First-principles data

[transition-state theory on HSE06-D3(BJ)//r2SCAN+rVV10] methylated amorphous SiO2 (a model of SiOCH), with 2.8 Si-CH3 and 1.4 OH per nm², reaction OH* + toluidine → C7H8N* + H2O (toluidine = p-toluidine), 1.45 nm² cell, gas at 10 Pa (remark: not checked against measurements; one patch of a glass that a learned potential made; the slab may have a lower form): Arrhenius activation energy of desorption of the gaseous product (250 °C) = 0.21 eV, log10 of the rate constant of desorption of the gaseous product in s⁻¹ (250 °C) = 12.4